{"compound": "tetragonal CrPaF6", "space_group": "I4/mmm, No. 139", "method": "DFT-HSE06", "calculated smallest direct gap [eV]": 3.39}
{"compound": "tetragonal SrNi4Si6", "space_group": "I-42m, No. 121", "method": "DFT-r2SCAN", "mean atoms-in-molecules (AIM) basin volume for Sr [Å^3]": 15.4, "mean atoms-in-molecules (AIM) basin volume for Ni [Å^3]": 13.0, "mean atoms-in-molecules (AIM) basin volume for Si [Å^3]": 15.3}
{"compound": "orthorhombic Ce2Ni2Sn", "space_group": "Immm, No. 71", "method": "DFT-r2SCAN", "σ_abs/V for a small spherical nanoparticle in water at λ = 400–700 nm [μm²/μm³]": 14, "σ_abs/V for a small spherical nanoparticle in water at λ = 700–1350 nm [μm²/μm³]": 4.7}
{"compound": "orthorhombic Ni6Pd5Pt", "space_group": "Immm, No. 71", "method": "DFT-r2SCAN", "density of states at the Fermi level [per eV per atom]": 1.23}
{"compound": "Au2GeTe", "space_group": "R-3m", "method": "DFT-r2SCAN", "mean atoms-in-molecules (AIM) basin volume for Au [Å^3]": 22.3, "mean atoms-in-molecules (AIM) basin volume for Ge [Å^3]": 16.1, "mean atoms-in-molecules (AIM) basin volume for Te [Å^3]": 25.2}
{"compound": "tetragonal Ca5Zn4Ga", "space_group": "P4/mmm, No. 123", "method": "DFT-r2SCAN", "principal EFG component Vzz at the Ga site [×10²¹ V/m²]": -2.24, "gallium electric field gradient (EFG) asymmetry parameter": 0.00, "magnitude of CQ(Ga) [MHz]": 9.24, "highest NQR transition frequency for Ga [MHz]": 4.62}
{"compound": "tetragonal GdFe2Ge2", "space_group": "I4/mmm, No. 139", "method": "DFT-r2SCAN", "real permittivity ε′ at 633 nm": 0.01, "imaginary relative permittivity (2nk) at 633 nm": 17}
{"compound": "rhombohedral WMoF6", "space_group": "R-3, No. 148", "method": "r²SCAN+U", "bulk modulus B0 [GPa]": 26}
{"compound": "monoclinic MnTa2S6", "space_group": "C2/m, No. 12", "method": "r²SCAN+rVV10", "hole mass along the b-axis [m0]": 2.0, "effective hole mass along a direction tilted 17° from the normal to the a–b plane [m0]": 3.2, "hole mass 17° off the a-axis [m0]": 17}
{"compound": "BiGaO3", "space_group": "R-3", "method": "r²SCAN+rVV10", "principal EFG component Vzz at the Bi site [×10²¹ V/m²]": -47.6, "bismuth electric field gradient (EFG) asymmetry parameter": 0.00, "magnitude of CQ(Bi) [MHz]": 485, "highest NQR transition frequency for Bi [MHz]": 80.9, "principal EFG component Vzz at the Ga site [×10²¹ V/m²]": 1.16, "gallium electric field gradient (EFG) asymmetry parameter": 0.00}
{"compound": "monoclinic AgVAsO6", "space_group": "C2/c, No. 15", "method": "DFT-r2SCAN", "mean atoms-in-molecules (AIM) basin volume for Ag [Å^3]": 15.3, "mean atoms-in-molecules (AIM) basin volume for V [Å^3]": 6.2, "mean atoms-in-molecules (AIM) basin volume for As [Å^3]": 5.8, "mean atoms-in-molecules (AIM) basin volume for O [Å^3]": 12.2}
{"compound": "monoclinic Na4LiBiO5", "space_group": "C2/m, No. 12", "method": "DFT-r2SCAN", "mean atoms-in-molecules (AIM) basin volume for Na [Å^3]": 8.5, "mean atoms-in-molecules (AIM) basin volume for Li [Å^3]": 3.8, "mean atoms-in-molecules (AIM) basin volume for Bi [Å^3]": 13.2, "mean atoms-in-molecules (AIM) basin volume for O [Å^3]": 17.9}
{"compound": "Tl2SrF8", "space_group": "C2/m", "method": "DFT-r2SCAN", "m*h (11° off [10−1]) [m0]": 4.5, "hole mass along the b-axis [m0]": 24, "m*h (16° off [101]) [m0]": 28}
{"compound": "AgSCl5", "space_group": "Imma", "method": "r²SCAN+rVV10", "cell volume per atom [Å^3/atom]": 27.4}
{"compound": "tetragonal Au2CuAl", "space_group": "I-4m2, No. 119", "method": "DFT-r2SCAN", "bare conduction-electron plasma energy Ep [eV]": 6.78, "lowest of the three principal unscreened plasma energies [eV]": 5.67, "energy of the lowest plasmon mode [eV]": 14.11, "−Re(ε)/Im(ε) at a wavelength of 633 nm": 0.71, "αs (opaque sample) [%]": 30, "luminous transmittance of a 10 nm thick film [%]": 26}
{"compound": "hexagonal Sc3InN2", "space_group": "P6_3/mmc, No. 194", "method": "DFT-r2SCAN", "principal EFG component Vzz at the In site [×10²¹ V/m²]": -28.7, "indium electric field gradient (EFG) asymmetry parameter": 0.00, "magnitude of CQ(In) [MHz]": 536, "highest NQR transition frequency for In [MHz]": 89.3, "principal EFG component Vzz at the N site [×10²¹ V/m²]": 0.36, "nitrogen electric field gradient (EFG) asymmetry parameter": 0.00}
{"compound": "C10H5F3N4S", "space_group": "P-1", "method": "r²SCAN+rVV10", "elastic stiffness constant C44 [GPa]": 3.9, "elastic stiffness constant C55 [GPa]": 13.2, "elastic stiffness constant C66 [GPa]": 8.9, "elastic stiffness constant C14 [GPa]": -0.6, "elastic stiffness constant C15 [GPa]": 1.7, "elastic stiffness constant C16 [GPa]": -7.3}
{"compound": "SrCuAs", "space_group": "P63/mmc", "method": "DFT-r2SCAN", "principal EFG component Vzz at the Sr site [×10²¹ V/m²]": -1.87, "strontium electric field gradient (EFG) asymmetry parameter": 0.00, "magnitude of CQ(Sr) [MHz]": 13.8, "highest NQR transition frequency for Sr [MHz]": 2.30, "principal EFG component Vzz at the Cu site [×10²¹ V/m²]": 10.8, "copper electric field gradient (EFG) asymmetry parameter": 0.00}
{"compound": "trigonal Ra3Bi2FeO9", "space_group": "P-3m1, No. 164", "method": "DFT-HSE06", "calculated Eg [eV]": 0.00}
{"compound": "tetragonal CoPdCu", "space_group": "P4/nmm, No. 129", "method": "DFT-r2SCAN", "bare conduction-electron plasma energy Ep [eV]": 5.69, "−Re(ε)/Im(ε) at a wavelength of 633 nm": 0.77, "αs (opaque sample) [%]": 30, "luminous transmittance of a 10 nm thick film [%]": 26, "bandwidth of hyperbolic dispersion [eV]": 0.00, "⟨ε2^inter⟩ (800–2500 nm)": 43}
{"compound": "monoclinic La6PTe5", "space_group": "C2/m, No. 12", "method": "r²SCAN+rVV10", "average net Bader charge per La atom [e]": 1.52, "average net Bader charge per P atom [e]": -2.04, "average net Bader charge per Te atom [e]": -1.41}
{"compound": "hexagonal YNi6As4", "space_group": "P-6m2, No. 187", "method": "DFT-r2SCAN", "4d orbital population per Y atom (occupied states)": 2.4, "3d orbital population per Ni atom (occupied states)": 8.9, "normalized first moment of the occupied Ni 3d projected density of states about EF [eV]": -2.27, "4s orbital population per As atom (occupied states)": 1.6, "normalized first moment of the occupied As 4s projected density of states about EF [eV]": -12.53, "4p orbital population per As atom (occupied states)": 3.8}
{"compound": "CaScS2F", "space_group": "P4/nmm", "method": "r²SCAN shifted to the HSE06 gap", "static index of refraction (electronic only)": 2.35, "high-frequency dielectric constant ε∞": 5.51, "index of refraction n for 589 nm light": 2.50, "long-wavelength Δn": 0.155, "birefringence (λ = 589 nm)": 0.216, "threshold energy for direct absorption of 1 per micrometer [eV]": 2.80}
{"compound": "trigonal LiTlNpF6", "space_group": "P-31c, No. 163", "method": "DFT-r2SCAN", "NN Li–F separation [Å]": 2.06, "NN Np–F separation [Å]": 2.17, "NN Tl–F separation [Å]": 2.80}